Simulation summary

Task: estimate the ωB97M-V//r2SCAN+rVV10 result for the reaction O-H* + Hf(NMe2)4 → O-Hf(NMe2)3* + HNMe2 (Hf(NMe2)4 = tetrakis(dimethylamido)hafnium) at a full inhibitor layer of butanoic acid (bound by nPrCOOH + OH* → C4H7O2* + H2O; 3.4 per nm²), less one molecule per cell, on a-SiO₂ with a surface OH coverage of 4.1 per nm² (A = 1.45 nm² per cell) (remark: not checked against measurements; one patch of a glass that a learned potential made; the slab has a lower form).
Answer: reaction energy (from the separated reactants to the adsorbed products) -3.07 eV and reaction energy (from the separated reactants to the separated products) -1.98 eV

Task: estimate the optB88-vdW//rev-vdW-DF2 result for splitting of CCHCHCCHCC* into co-products CCHCHC* and CHCC* on the (110) face of molybdenum (remark: not checked against measurements).
Answer: reaction energy (each species adsorbed separately) -0.09 eV

Q: What does rev-vdW-DF2 give for CH₃CH(CH₂)NCHCNC(CH₂)CH₃_ad → CH₃CH(CH₂)NCHCNC(CH₂)CH₂_ad + H_ad on δ-Ni₂Si (100) (Ni-terminated, axes b < a < c) (remark: not checked against measurements)?
A: The reaction energy (each species adsorbed separately) is 0.32 eV.

Task: estimate the optB88-vdW//r2SCAN+rVV10 result for the reaction [C4H9S]* + Hf(NMe2)4 → NMe2* + [C4H9S]Hf(NMe2)3 (Hf(NMe2)4 = tetrakis(dimethylamido)hafnium) at a full inhibitor layer of butanethiol (bound by BuSH + OH* → C4H9S* + H2O; 3.0 per nm²) on hydroxylated ZrO₂(1̄11) in the monoclinic phase, with 4.5 bridging OH/nm² (A = 1.33 nm² per cell) (remark: not checked against measurements; in the adsorbed product the ligand only bridges to the surface).
Answer: reaction energy (from the separated reactants to the adsorbed products) -0.73 eV

Task: estimate the optB88-vdW//rev-vdW-DF2 result for WO₂Cl₂_ads + SiH₃_ads → WO₂Cl_ads + SiH₃Cl_ads over W(110) (remark: this method puts whole depositions too far uphill; a pose with a barely broken bond is lower).
Answer: reaction energy (each species adsorbed separately) 0.20 eV

Q: What does optB88-vdW//rev-vdW-DF2 give for splitting of Rh(CH₂CHCH₂)₃* into co-products Rh(CH₂CHCH₂)₂* and CH₂CHCH₂* on the (111) face of rhodium (remark: this method puts whole depositions too far uphill)?
A: The reaction energy (each species adsorbed separately) is -2.47 eV.

Q: What does RPBE//rev-vdW-DF2 give for the reaction Co(Me-amd)* + H* → Co* + HMe-amd* on Co(0001) (HMe-amd: N,N'-dimethylacetamidine, Me-amd: N,N'-dimethylacetamidinate) (remark: this method puts whole depositions too far uphill)?
A: The reaction energy (each species adsorbed separately) is 0.56 eV.

Task: estimate the r2SCAN+rVV10//rev-vdW-DF2 result for RuCl₂(CO)₃_ads + AlH₂_ads → RuCl(CO)₃_ads + AlH₂Cl_ads over Ru(0001) (remark: this method puts whole depositions too far uphill).
Answer: reaction energy (each species adsorbed separately) -1.39 eV

Q: What does r2SCAN+rVV10//rev-vdW-DF2 give for surface decomposition of SiHBr* to SiBr* + H* on the Si termination of tetragonal-phase WSi₂(112) (remark: not checked against measurements; the surface itself rearranges)?
A: The reaction energy (each species adsorbed separately) is -0.22 eV.

Task: estimate the optB88-vdW//r2SCAN+rVV10 result for the reaction Hacac → acac* + H* (by O-H scission, opening one of the surface's Si-N bonds; Hacac = acetylacetone (enol)) on beta-Si₃N₄ (0001) with 6.0 OH and 6.0 NH groups per nm² (A = 1.50 nm² per cell) (remark: not checked against measurements; the slab has a lower form).
Answer: reaction energy (from the separated reactants to the adsorbed products) 0.70 eV

Q: What does optB88-vdW//r2SCAN+rVV10 give for the reaction Hf(NMe2)4 → HfC8H24N4(H)* (in which the surface's O-H bond parts, with what it took from the surface in brackets; Hf(NMe2)4 = tetrakis(dimethylamido)hafnium) at a full inhibitor layer of ethanethiol (bound by EtSH + OH* → C2H5S* + H2O; 3.3 per nm²), less one molecule per cell, on a-HfO₂ with a surface OH coverage of 6.7 per nm² (A = 1.19 nm² per cell) (remark: not checked against measurements; one patch of a glass that a learned potential made)?
A: The reaction energy (from the separated reactants to the adsorbed products) is -2.17 eV.

Task: estimate the RPBE//rev-vdW-DF2 result for SiI₂N(C(CH₃)(NCH(CH₃)₂))(CH(CH₃)₂)* → iPr-amd* + SiI₂* on the Ni/Si-terminated NiSi(111) surface (iPr-amd: N,N'-diisopropylacetamidinate) (remark: not checked against measurements; the surface itself rearranges; a bond is so stretched that an adsorbate may be little more than its pieces).
Answer: reaction energy (each species adsorbed separately) -0.67 eV

Task: estimate the optB88-vdW//rev-vdW-DF2 result for the reaction Al(CH3CH(CH2)CH3)* + H* → Al* + CH3CH(CH3)CH3* on Al-terminated RuAl(100) (remark: this method puts whole depositions too far uphill).
Answer: reaction energy (each species adsorbed separately) -0.36 eV

Q: What does optB88-vdW//rev-vdW-DF2 give for AlH(CH₃)₂Cl* + Ir(CO)₃* -> Al(CH₃)₂Cl* + IrH(CO)₃* on Al/Ir-terminated IrAl (110) (remark: this method puts whole depositions too far uphill; a bond is so stretched that an adsorbate may be little more than its pieces)?
A: The reaction energy (each species adsorbed separately) is 0.47 eV.

Q: What does HSE06-D3(BJ)//r2SCAN+rVV10 give for the reaction Ge-H* + SiH3Cl → Ge-SiH3* + HCl on Ge(100)-(2×1), with one H on each dimer atom (1.28 nm² cell) (remark: not checked against measurements)?
A: The reaction energy (from the separated reactants to the adsorbed products) is 0.11 eV, the reaction energy (from the separated reactants to the separated products) is 0.33 eV and the desorption energy of the gaseous product is 0.21 eV.

Q: What does optB88-vdW//rev-vdW-DF2 give for the reaction NH* + O* → OH* + N* on Al/Ni-terminated NiAl(110) (remark: not checked against measurements)?
A: The reaction energy (each species adsorbed separately) is 0.89 eV.